Simulation summary

pyrochlore Lu2Ge2O7 (space group Fd-3m) by r²SCAN+rVV10 => surface energy γ of the (001) face with its energetically favored termination 2.001 J m-2
intermetallic TaTc (space group #221), (100) surface plane by r2SCAN => surface energy 3.39 J m-2
scandium silicide Sc2Si (space group #62) by r2SCAN => magnetization M 0.61 μB per atom
CsEuAsTe3 (space group P21/c) by r²SCAN+rVV10 (remark: the magnetic order is undecided) => maximum local moment m_max 6.86 Bohr magnetons, volume magnetization μ0M 0.00 T, magnetic energy difference ΔE = E_other − EFM (lowest-energy other order) 0.0 meV per magnetic atom
BiCu16In8Al7Se16S16 (space group #1) by r²SCAN, over all directions => effective mass of electrons 0.21 mₑ
ErRhSn (space group P-62m), (0001) surface, sites: 1 by RPA, on RPBE's structures => ΔE_H* (RPA) -0.61 eV, adsorption energy of CO in the random phase approximation -1.95 eV, E_ads(H) − E_ads(CO) (RPA) 1.33 eV
CdAlAsSe (space group Pca21) by r2SCAN => formation energy -0.69 eV/atom
Co15AgB16 (space group Cm), (021) surface, no spin by r2SCAN => surface energy 2.03 J m-2
Pb7Ti16SnO48 (space group C2/m) by B3LYP => calculated energy gap 2.53 eV
intermetallic TiRh5 (space group #65) by r2SCAN => magnetization M 0.00 μB per atom
Hg2CdSe2S (space group #8) by r²SCAN+rVV10 => mean atomic volume 27.6 Å3/atom
indium titanium oxide In2Ti2O7 (space group #12) by an optimally tuned hybrid (PBE-based, with a spin-orbit correction) => calculated lowest direct band gap minus fundamental band gap from the optimally tuned hybrid 0.00 eV
lanthanum thulium oxide LaTmO3 (space group #62), (100) surface plane by r2SCAN => r2SCAN energy change on adsorption of H2 without dissociation -0.16 eV
gold aluminum tungsten oxide AuAl7W12O48 (space group #1) by r2SCAN (remark: the magnetic order is undecided) => magnetization M 0.03 μB per atom
intermetallic Ta2NbRe (space group #225), (110) surface plane by r2SCAN (remark: on (110), O next to Nb and Ta, H to Nb, Re and Ta) => energy of dissociatively adsorbed H2O with adjacent fragments, using the r²SCAN functional -2.99 eV
intermetallic Ta3Al (space group #63) by r2SCAN => magnetization M 0.00 μB per atom